First-principles data

Formula; Case; Method; Remark; ΔEB(In 3d) with respect to the pristine-film In average [eV]
amorphous InGaZnO₄ with a low mass density of 4.75 g cm⁻³; "In atom (with a share of the trapped electrons; neighbours O at 2.17 and 2.26 Å; nearest metal Zn at 3.33 Å; 3.12 Å from the defect) at interstitial H (charge -1; as a hydroxyl; nearest metals Ga at 2.5 Å, Zn at 2.7 Å, In at 2.8 Å, In at 3.1 Å and In at 3.1 Å)"; r2SCAN ΔSCF; "not checked against measurements; a learned potential made the glass; metals trap two of the electrons, and in HSE06 such forms are almost never as stable as charge +1; includes a lasting rearrangement of the glass; without the cell's charged background, about 0.2 eV higher per unit of positive charge"; -0.70